cubic titanium (001) (Fm-3m, #225) (12.3 Å film) was studied in WC, where its N(E) within ~0.2 eV of EF equals 2.090 states/eV per atom.

monoclinic Al8C3Si3 (Cm, #8) was studied in PBE, where its N(E) within ~0.4 eV of EF equals 0.190 states/eV per atom.

tetragonal NiLaBN (P4/nmm, #129) was studied in PBE, where its ΔHf equals -1.0 eV atom⁻¹.

Within r2SCAN, orthorhombic dicalcium cuprate (010) (Immm, #71) (7.6 Å film) (remark: doubtful: it includes the strain energy of another functional's geometry) is found to have a surface formation energy of 1.2 J/m^2.

Within SCAN, a neutral B vacancy in LaB6 (Pm-3m) (28-atom cell) is found to have a N(E) within ~0.4 eV of EF of 0.160 states/eV per atom.

Within SCAN, the neutral O vacancy (Vac_O) (site 8 of 8) in monoclinic VTi2HfO8 (Pm, #6) (24-atom cell) is found to have a total magnetization of the cell of 2 Bohr magnetons and a max. atomic spin moment ms of 0.966 Bohr magnetons.

orthorhombic NiFeB2 (010) (Pmn2_1, #31) (5.1 Å film) was studied in SevenNet-l3i5 (machine-learned potential), where its surface formation energy equals 2.1 J/m^2.

Sn substituting for Ga (site 2 of 2) in GaAlAs2 (R3m) (25% Sn) was studied in r2SCAN (remark: doubtful: the moment doesn't fit the electron count, so bands are partly filled on this k-mesh), where its total magnetization of the cell equals 0.718 Bohr magnetons and its max. atomic spin moment ms equals 0.139 Bohr magnetons.

Neutral Nb on the Sb site (Nb_Sb) in rhombohedral Li2SbNbO6 (R3, #146) (40-atom cell) was studied in HSE06@PBE, where its calculated maximum bandgap in the neighbourhood of the Fermi energy equals 4.743 eV and its calculated HOMO-LUMO gap equals 4.743 eV.

orthorhombic Si3GeSn2 (100) (Imm2, #44) (6.2 Å film, hydrogen-capped) was studied in PBE, where its centre-to-centre vertical distance between the film's highest and lowest atoms other than hydrogen equals 4.266 angstrom and its smallest separation between two non-hydrogen atoms equals 2.352 angstrom.

tetragonal Ga3PSb2 (100) (I-4m2, #119) (4.2 Å film) was studied in HSE06, where its electron affinity χ equals 3.8 eV.

Within PBEsol, trigonal GaInPAs (11-20) (P3m1, #156) (8.1 Å film) is found to have an electron affinity χ of 3.8 eV.

Within PET-OMat-S (machine-learned potential), monoclinic Ti2FeS2Se2 (110) (C2/m, #12) (9.7 Å film) is found to have a surface formation energy of 0.5 J/m^2.

monoclinic MoW2 (C2/m, #12) was studied in PET-OMat-S (machine-learned potential), where its ΔHf equals 0.0 eV atom⁻¹.

Within MACE-MPA-0 (machine-learned potential), a neutral Hf-on-Ti antisite (site 2 of 2) in HfZrTi2O8 (Pm) (24-atom cell, from the pure elements) is found to have a ΔEf of -1.7 eV.

Within SCAN, the neutral Ni vacancy (V_Ni) in marcasite-type nickel diantimonide (24-atom cell, Ni-rich) (remark: doubtful: it includes the strain energy of another functional's geometry) is found to have a ΔEf of 1.8 eV.